A Si atom (bonded to 1 O at 1.66 Å and 3 Si at 2.34 to 2.39 Å; 2.4 Å from the defect's centre; 3.5 Å into the Si from the interface) at a Si vacancy (charge +2; 2.1 Å into the Si from the interface) in a stack of SiO2 on Si(001) with in-plane εxx = εyy = +1.5% (tensile) was studied in HSE06 ΔSCF (remark: atoms' shifts narrowly missed their lab check; one small model of the interface; atoms move off their sites; the frozen core made Si's shifts 12% too large in test molecules), where its silicon 2p core-electron binding energy relative to its average inside the Si with the defect absent equals 1.73 eV.

Within r2SCAN ΔSCF on HSE06 geometries, a Si atom (bonded to 3 O at 1.60 to 1.66 Å and 1 C at 1.91 Å; 4.6 Å from the defect's centre; 0.8 Å into the amorphous SiO2 from the interface) at interstitial H (charge +1; at the interface) in a stack of nitrided SiO2/4H-SiC(11-20) (remark: atoms' shifts narrowly missed their lab check; one small model of the interface; the frozen core made Si's shifts 12% too large in test molecules) is found to have a Si 2p chemical shift relative to the same atom in the absence of the defect of 0.46 eV.